Computed values

According to r2SCAN+rVV10, one F atom + free-standing SV graphene (one C vacancy) (remark: r2SCAN+rVV10 missed the one such barrier measured) has a relative energy of the penetration transition state, pristine-sheet adatom reference of -0.18 eV.
According to binary-encounter-Bethe (BEB) theory on G0W0 levels//ωB97X-D3(BJ), gaseous In(hmds) (name: (bis(trimethylsilyl)amido)indium) (remark: not checked against measurements) has a 70 eV total electron ionisation (EI) cross-section of 33.5 Å², a 100 eV total electron ionisation (EI) cross-section of 32.1 Å², a 200 eV total electron ionisation (EI) cross-section of 25.0 Å², a 500 eV total electron ionisation (EI) cross-section of 14.6 Å² and a 1000 eV total electron ionisation (EI) cross-section of 8.80 Å².
At the r2SCAN on HSE06 geometries level, Y$_{Al}$–Hf$_{Al}$ in AlN (charge 0, spin 1/2, about C1 symmetry, nucleus: Y with 5 N at 2.16 to 2.99 Å, part of the defect, 3.1 Å from the atom with the most spin) shows an integrated spin magnetization in the atom's Voronoi volume of 0.211 electrons.
At the DFT (r2SCAN) level, an H atom (neighbours In at 1.83 Å (which has 5 O), In at 2.29 Å (5 O); nearest O at 2.57 and 2.58 Å) at interstitial H (charge -1; as H on metal; nearest metals In at 1.8 Å, In at 2.3 Å, In at 2.7 Å, In at 3.0 Å and Ga at 3.2 Å) in amorphous InGaZnO_x (In/Ga/Zn molar ratio 3/1/1) (remark: such values missed their lab check, which had only other elements; a learned potential made the glass; usually not the lowest form at this charge) shows a C_Q (e²qQ/h) of ²H of 0.042 MHz and a quadrupole asymmetry parameter η of 0.34.
According to PBEsol ΔSCF on r2SCAN+rVV10 geometries, a C atom (in C6H18HfN3; bonded to 3 H and N; one of 6 alike) of reacted Hf(NMe2)4 (split into C6H18HfN3 (on O and Ti) and C2H6N (on Ti)) on pristine (110) facet of rutile-type TiO$_2$ (coverage 0.87 × 10¹⁴ cm⁻²) (remark: not checked against measurements; other products may be lower) has a core-level C 1s binding-energy shift relative to C bonded to 3 H and N in gaseous Hf(NMe2)4, a mean over 8 such atoms of 0.06 eV.
According to DFT (r2SCAN), Ni_Al at the Σ5 (310)[001] STGB of CsCl-type RhAl (substituted for the most compressed Al atom, one solute atom per 0.84 nm² of grain boundary) (remark: not checked against measurements) has an energy of the segregated solute minus that of the solute on a substitutional site in bulk RhAl of 0.45 eV.
According to r2SCAN+rVV10 on rescaled rev-vdW-DF2 geometries, P at a subsurface interstitial site of Ru(10$\bar{1}$0) (P coverage of 1.4 atoms/nm², most favorable site 2.15 to 4.3 Å beneath the surface) (remark: the same calculation in rev-vdW-DF2 missed its lab check on pure metals; metastable, as a structure with a displaced host atom lies over 1 eV lower) has an energy change on absorbing one phosphorus atom from PH$_3$ gas, leaving 3/2 H$_2$ in the gas phase (negative if energy is released) of 3.05 eV and a ΔE relative to on-surface P of 5.76 eV.
According to DFT (PBEsol), a single GeSe sheet adopting the SnS crystal structure (at -1% biaxial strain, in a form that is relaxed from a start with the two planes slid opposite ways, and the metals close together between the chalcogens, on the polar form's lattice) (remark: not checked against measurements) has a relative energy (polar phase set to zero) of 104.79 meV per 4-atom cell.